{"compound": "vacuum-separated HfO₂ (101) slab containing 6 cation planes and constructed from the tetragonal structure (space group P42/nmc)", "system": "indexed on a 3.6 × 3.6 × 5.2 Å cell, with 2 H2O taken up on each face, doped with 2 Y for Hf and 1 O vacancy per 45 Å² cell, dopants in the second cation layer at the face with the lower vacuum level before doping", "method": "r2SCAN+rVV10", "remark": "this method missed its lab check; the doped film is only metastable with the dopants in the middle", "E_seg(Y) relative to the slab's central layers (negative means segregation is preferred) [eV per Y]": -0.001}
{"compound": "OH-terminated amorphous InGaZnO₄ (6.9 OH nm⁻²)", "system": "band of the bend of OH bonded to Ga (the lower in wavenumber of 2 such; one mode per cell) at the reacting site before the step O-H* + Si(OEt)4 → O-Si(OEt)3* + EtOH, 1.2 nm² supercell", "method": "DFT (PBEsol)", "remark": "such values missed their lab check in r2SCAN+rVV10; one small patch, and a learned potential made the glass", "harmonic vibrational frequency [cm^-1]": 813}
{"compound": "bilayer of α-In2Se3-type In2S3 (fourfold side down) on α-In2Se3-type In2S3 (fourfold side up) midway between AcBbA BcCaB and AcBbA CaAbC stacking", "system": "in-plane lattice strained +2% along both axes, site letters run upward, cations lowercase and anions uppercase", "method": "r2SCAN+rVV10", "remark": "not checked against measurements; a layer's own planes slip at some shifts, so it may keep its form only by symmetry", "bilayer energy minus that of the AcBbA BcCaB stacking order [meV per unit cell]": 23.84, "vertical distance between the nearest atomic planes of adjacent layers [angstrom]": 3.139}
{"compound": "Ir atom dissolved interstitially in amorphous SiBCN with 8% H content", "system": "defect charge -1, energetically preferred site of each cell, arithmetic mean over cells", "method": "r2SCAN meta-GGA", "remark": "the glass is a bond-switching model; the guest binds to a flaw of the glass in some cells", "q_Bader(Ir) [e]": -0.66, "spin moment of the whole cell (N↑ − N↓) [μ_B]": 0.0}
{"compound": "Si diffusion along the Σ11 (332)[1-10] symmetric tilt grain boundary in bcc Mo", "method": "r2SCAN meta-GGA", "remark": "this method missed its lab check", "energy of the segregated solute minus that at its most stable site in bulk Mo [eV]": -0.68}
{"compound": "amorphous In-Ga mixed oxide with a molar In-to-Ga ratio of 1:5", "system": "In atom (bonded to 6 O; to 5 O without the defect; 3.19 Å from the defect) at interstitial H (charge -1; as a hydroxyl; nearest metals Ga at 2.4 Å, Ga at 2.7 Å, In at 2.7 Å, Ga at 2.8 Å and In at 3.2 Å)", "method": "LAK on r2SCAN geometries", "remark": "such values missed their lab check, which had only other elements; a learned potential made the glass; it may ionize in a larger cell; metals trap two of the electrons, and in HSE06 such forms are almost never as stable as charge +1", "¹¹⁵In quadrupolar coupling constant C_Q [MHz]": 260}
{"compound": "Ru", "space_group": "P63/mmc", "system": "Mo-O pair (Mo on Ru's site and interstitial O), 96-site supercell, 1.89 Å apart, sharing no host neighbours, O beside 3 Ru", "method": "RPBE on rescaled r2SCAN geometries", "remark": "not checked against measurements", "binding energy of the complex (positive if association is favoured) [eV]": 0.324}
{"compound": "amorphous In-Ga-Zn-O (In:Ga:Zn = 2:1:2)", "system": "O atom (neighbours Ga at 1.90 Å (which has 4 O), Zn at 2.02 Å (4 O), In at 2.13 Å (5 O), In at 2.32 Å (5 O); 1.67 Å from the defect) at an O vacancy (charge +2; the missing O was bonded to 2 In, 1 Ga and 1 Zn; nearest metals Ga at 1.6 Å, Zn at 2.1 Å, In at 2.6 Å, In at 2.8 Å and Zn at 3.4 Å)", "method": "LAK ΔSCF on r2SCAN geometries", "remark": "not checked against measurements; a learned potential made the glass; without the cell's charged background, about 0.2 eV higher per unit of positive charge", "O 1s core-level binding energy shift relative to the O average in the defect-free film [eV]": 0.46}
{"compound": "ScAl", "space_group": "Pm-3m", "system": "Cd migration by the vacancy mechanism, on Sc's site, paired with a vacancy of Sc, rich limits set by the pure elements or spontaneous vacancies, ignoring other compounds", "method": "optB86b-vdW on r2SCAN geometries", "remark": "the same calculation in r2SCAN missed its lab check; the whole cell distorts, so it may depend on the cell's size; an upper bound; diffusion in real samples may be far faster", "activation energy of diffusion with equilibrium vacancies, Sc-rich [eV]": 2.51, "activation energy of diffusion with equilibrium vacancies, Al-rich [eV]": 1.56}
{"compound": "HfZrO4", "space_group": "Pc", "system": "N on O's site next to Si on Hf's site, polar orthorhombic phase, Hf and Zr in alternate (001) planes, charge +2, spin 1/2, on the O site with 2 Hf and 2 Zr at a mean 2.19 Å, about C1 symmetry", "method": "HSE06 hybrid DFT", "total spin population on the Hf atoms [electrons]": 0.00, "total spin population on the N atoms [electrons]": 0.69, "total spin population on the O atoms [electrons]": 0.31, "total spin population on the Si atoms [electrons]": 0.00, "total spin population on the Zr atoms [electrons]": -0.01}
{"compound": "gaseous TaF4(NiPr2)", "system": "name: (diisopropylamido)tetrafluorotantalum", "method": "ωB97M-V without VV10//ωB97X-D3(BJ)", "permanent dipole moment [D]": 4.87}
{"compound": "α-quartz silicon dioxide", "system": "complex formed by Zr at the Si position and a Si vacancy defect (ZrSi–VSi), total spin moment of 0 μB in the -2 charge state and 1 μB in the -3 charge state, with a metastable structure in the -2 charge state", "method": "DD-r2SCAN", "remark": "it has rearranged away from the named sites; the same atoms are lower as another defect; a lower electronic state was found; one charge is never the lowest (negative U); an unsure charge correction; one vibration describes it poorly; such barriers missed their lab check, and real ones can be far lower", "classical thermal barrier for electron capture from the 1D configuration-coordinate model, starting charge state -2 [eV]": 0.03, "Marcus barrier for conduction-band electron capture by the -2 charge state [eV]": 0.00}